compound  space group  system  method  remark  result
triclinic CuZn$_{3}$InS$_{5}$  P1  In$_{\mathrm{Zn}}$ defect, 1a position with (x, y, z) = (0.0, 0.2, 0.4)  r²SCAN with HSE06 band edges  -  donor level (+/0) above E$_{v}$ 2.14 eV; donor level (+/0) below E$_{c}$ 0.03 eV
triclinic Ni$_{3}$Fe$_{4}$(PO$_{4}$)$_{6}$(01$\bar{1}$) slab  P$\bar{1}$  top layer O (out of NiO$_{2}$), then NiO (out of NiO$_{2}$) and PO$_{2}$  r²SCAN+U  -  occupied surface-state energy relative to the VBM 0.39 eV; tensile surface stress τ averaged over in-plane directions 3.1 N/m
cubic ZrCu$_{2}$Zn(111) slab  Fm$\bar{3}$m  top layer half a plane of Zn, then Cu  r²SCAN  -  tensile surface stress τ averaged over in-plane directions 0.4 N/m
Rb3Tm2Cu4Br13  Pn-3  (100) surface, ending in Rb3Br4 (out of Rb3Br5) over 2 Cu, from the bulk band edges  r²SCAN+rVV10  4f levels left out  CBM depth below vacuum 2.18 eV